Computed values

YO$_{2}$ (space group P4$_{2}$/mnm)
functional: BLYP
heat of formation: -2.7 eV atom⁻¹

cubic potassium cadmium fluoride (space group Pm-3m)
functional: PBEsol+SOC
remark: doubtful: it includes the strain energy of another functional's geometry
heat of formation: -2.4 eV atom⁻¹

Rb2GeBr2I2 (space group I4/mmm)
functional: vdW-DF3-opt2
remark: doubtful: it includes the strain energy of another functional's geometry
heat of formation: -1.4 eV atom⁻¹

TiMoSe$_{4}$ (space group P2/m)
functional: PET-OMat-S (machine-learned potential)
remark: doubtful: it includes the strain energy of another functional's geometry
heat of formation: -0.8 eV atom⁻¹